First-principles data

Crystal & System & Method & Remark & Average position of the lowest Ta d state in the conduction band above E_VBM [eV] & Lower band edge of the lowest Ta d resonance in the conduction band, referenced to the valence band maximum [eV] & Upper edge of the lowest Ta d resonance inside the conduction band, referenced to the VBM [eV] & Occupancy of the lowest Ta d level in the conduction band [%] & Ta-projected weight of the lowest Ta d state in the conduction band [%] \\
\hline
Ta-doped InGaZnO₄ (R3m, 11.1% of Ga sites substituted, 1.4×10²¹ cm⁻³) & crystalline, separate Ga and Zn layers, periodic dopants (q = 0, site sym. m), undoped r2SCAN cell, w/o SOC & DFT (r2SCAN) & not checked against measurements; another form is close in energy, and other methods may prefer it & 3.96 & 3.81 & 4.01 & 0.0 & 61 \\